Calculated properties

crystal, case, method, remark, result
a-SiO2 (4.1 OH/nm²), "Sn atom (in C8H25N4Sn; bonded to 4 N, and to O of the surface) of reacted Sn(NMe2)4 (turned into C8H25N4Sn (with H from the slab, on O)), coverage 0.69 × 10¹⁴ cm⁻²", HSE06 ΔSCF on r2SCAN+rVV10 geometries, "its lab check passed, but had no case like this; one small patch, and a learned potential made the glass; the surface is metastable, as it has a lower form; its calibration, in a metal, may not carry over; other products may be lower", "Sn 3d5/2 BE (vs. E_vac of the adsorbate-free surface, one-point calibration to experiment) 492.26 eV"
Ir(111) (clean surface), "Sn atom (bonded to 4 N, and to 2 Ir of the surface) of intact adsorbed Sn(NMe2)4, coverage 0.98 × 10¹⁴ cm⁻²", r2SCAN ΔSCF on r2SCAN+rVV10 geometries, "its lab check passed, but had no case like this; partly dissociated, with a bond stretched by over 18%; its calibration, in a metal, may not carry over; at best metastable, as a reacted form is lower", "Sn 3d5/2 core-level binding energy (CLBE, Fermi-level reference, aligned to one measured peak) 485.06 eV"
0.25 ML O(hcp)/Ru(0001)-(2×2), "Sn atom (in C6H18N3Sn; bonded to 3 N, and to 2 Ru of the surface) of reacted Sn(NMe2)4 (split into C6H18N3Sn (on Ru) and C2H6N (on Ru)), coverage 0.99 × 10¹⁴ cm⁻²", RPBE ΔSCF on r2SCAN+rVV10 geometries, "its lab check passed, but had no case like this; its calibration, in a metal, may not carry over; other products may be lower", "Sn 3d5/2 core-level binding energy (CLBE, Fermi-level reference, aligned to one measured peak) 485.50 eV"
bare rutile-phase SnO2 (110) substrate, "surface Sn atom (bonded to 5 O, and to O of the adsorbate; 1.4 Å below the adsorbate-free surface's top heavy atom) beside the adsorbed product of the step MoO2Cl2 → MoO2Cl* + Cl*, coverage 0.78 × 10¹⁴ cm⁻²", HSE06 ΔSCF on r2SCAN+rVV10 geometries, "its lab check passed, but had no case like this; its calibration, in a metal, may not carry over; the product may have lower forms", "Sn 3d5/2 BE (vs. E_vac of the adsorbate-free surface, one-point calibration to experiment) 493.66 eV"
amorphous Al2O3 on amorphous InGaZnO4, added Sn atom (bonded to 5 O at 1.97 to 2.11 Å; 1.0 Å into the amorphous InGaZnO4 from the interface) at Sn on Ga's site with added H (charge +2; 0.5 Å into the amorphous InGaZnO4 from the interface) in a stack, PBEsol ΔSCF on HSE06 geometries, atoms' shifts narrowly missed their lab check; one small model of the interface; includes a wider rearrangement of the stack; atoms move off their sites, "Sn 3d5/2 photoelectron binding energy E_b (from the a-InGaZnO4 valence-band top, scale anchored to one experimental line) 485.54 eV"
gaseous tris(dimethylamido)(methyl)tin (SnMe(NMe2)3), "Sn atom (bonded to 3 N and C), molecule in isolation", HSE06 ΔSCF on r2SCAN+rVV10 geometries, "its calibration, in a metal, may not carry over", "Sn 3d5/2 CEBE (vs. vacuum, calibrated to one measured line) 491.55 eV"
bare TiN(100), "Sn atom (in C6H18N3Sn; bonded to 3 N, and to Ti of the surface) of reacted Sn(NMe2)4 (split into C6H18N3Sn (on Ti) and C2H6N (on Ti)), coverage 0.86 per nm²", r2SCAN ΔSCF on r2SCAN+rVV10 geometries, "its lab check passed, but had no case like this; its calibration, in a metal, may not carry over; other products may be lower", "Sn 3d5/2 core-level binding energy (CLBE, Fermi-level reference, aligned to one measured peak) 486.29 eV"
Mo(110) (clean surface), "Sn atom (bonded to 4 N, and to 2 Mo of the surface) of intact adsorbed Sn(NMe2)4, coverage 0.89 × 10¹⁴ cm⁻²", RPBE ΔSCF on r2SCAN+rVV10 geometries, "its lab check passed, but had no case like this; its calibration, in a metal, may not carry over; at best metastable, as a reacted form is lower", "Sn 3d5/2 core-level binding energy (CLBE, Fermi-level reference, aligned to one measured peak) 485.43 eV"
"hydroxylated wurtzite ZnO(0001), with 5.6 bridging OH per nm²", "Sn atom (in C6H18N3Sn; bonded to 3 N, and to 2 O of the surface) of the adsorbed product of the step O-H* + Sn(NMe2)4 → O-Sn(NMe2)3* + HNMe2, coverage 0.92 per nm²", HSE06 ΔSCF on r2SCAN+rVV10 geometries, "its lab check passed, but had no case like this; the slab has an unscreened polarization field; the slab's own field lowers the top's lines by roughly 0.2 eV against the substrate's; its calibration, in a metal, may not carry over; the product may have lower forms", "Sn 3d5/2 BE (vs. E_vac of the adsorbate-free surface, one-point calibration to experiment) 489.30 eV"
hydroxyl-covered monoclinic HfO2(-111) with OH densities of 2.3 nm⁻² (terminal) and 2.3 nm⁻² (bridging), "Sn atom (in C8H25N4Sn; bonded to 4 N, and to 2 O of the surface) of reacted Sn(NMe2)4 (turned into C8H25N4Sn (with H from the slab, on Hf and O)), coverage 0.76 × 10¹⁴ cm⁻²", PBEsol ΔSCF on r2SCAN+rVV10 geometries, "its lab check passed, but had no case like this; its calibration, in a metal, may not carry over; other products may be lower", "Sn 3d5/2 BE (vs. E_vac of the adsorbate-free surface, one-point calibration to experiment) 491.65 eV"
bare NiAl(110), "Sn atom (bonded to 4 N, and to Ni of the surface) of intact adsorbed Sn(NMe2)4, coverage 1.08 per nm²", PBEsol ΔSCF on r2SCAN+rVV10 geometries, "its lab check passed, but had no case like this; partly dissociated, with a bond stretched by over 18%; its calibration, in a metal, may not carry over", "Sn 3d5/2 core-level binding energy (CLBE, Fermi-level reference, aligned to one measured peak) 485.71 eV"